Computed values

Crystal	Space group	Theory	Result
Pt7Ag5	Pmm2	r2SCAN	energy of formation -0.03 eV/atom
Sc4RuIr	P4/mmm	r2SCAN	net moment 0.02 μB/atom
LiCoAlF6	P42nm	r2SCAN+U	largest spin moment within a sphere 2.65 μB; best other order less best altermagnet -0.5 meV per magnetic atom
Sr4PdPt3	Pmm2	r2SCAN	interband ε2 (0.5 eV) 33; interband ε2 (0.75 eV) 24; interband ε2 (1 eV) 20; interband ε2 (1.25 eV) 20; interband ε2 (1.5 eV) 17; interband ε2 (2 eV) 12
Zr3Co6Ge2	Im-3m	r2SCAN	mean Bader basin volume (Zr) 15.9 Å³; mean Bader basin volume (Co) 12.6 Å³; mean Bader basin volume (Ge) 17.6 Å³
ScZrSe3	C2/m	r2SCAN	width of hyperbolic range 0.46 eV; mean interband ε2 from 800 to 2500 nm 3.3
PdZnIn	I4/mmm	r2SCAN	electrons per atom (filled shells, Pd 4d) 9.5; band centre from the Fermi level (filled shells, Pd 4d) -3.28 eV; electrons per atom (filled shells, Zn 3d) 10; band centre from the Fermi level (filled shells, Zn 3d) -7.61 eV; electrons per atom (filled shells, In 5s) 1.1; band centre from the Fermi level (filled shells, In 5s) -5.73 eV
BaFe12O19	P63/mmc	HSE06	theoretical band gap 2.68 eV
KLiBeS2	I-4m2	r2SCAN	mean electron mass 0.46 m_e
SrV4O10	P-1	r2SCAN+U	elastic constant (C24) 3.1 GPa; elastic constant (C25) -2.5 GPa; elastic constant (C26) 15.8 GPa; elastic constant (C34) 3.3 GPa; elastic constant (C35) -13.3 GPa; elastic constant (C36) 1.3 GPa
cubic Ti3Sb	-	r2SCAN	unscreened plasma energy of free electrons 2.84 eV; lowest plasmon 17.86 eV; plasmonic quality −ε1/ε2 at 633 nm 0.15; sunlight absorbed by an opaque piece 42 %; daylight through a 10 nm film 24 %; mean interband ε2 from 800 to 2500 nm 42
CaPtGe2	Immm	r2SCAN	elastic constant (C44) 51.8 GPa; elastic constant (C55) 23.8 GPa; elastic constant (C66) 44.7 GPa